DFT results

* OH-terminated α-cristobalite SiO2(101) with 4.9 single Si-OH groups per nm², band of the Si-O stretch of OH bonded to Si (mixed with the motion of the slab's own bonds; the higher in wavenumber of 2 such; 2 modes per cell) at the reacting site after the step O-H* + SiMe2(NMe2)2 → O-SiMe(NMe2)2* + CH4, cell covering 1.6 square nanometres: DFT-PBEsol (remark: not checked against measurements; the product may have lower forms) IR band intensity per simulation cell (electric field along the surface normal) 36 km/mol